First-principles data

Crystal, Space group, System, Theory, Work function Φ [eV]
NbMoB, Cmcm, (001) surface, DFT-PBEsol, 3.9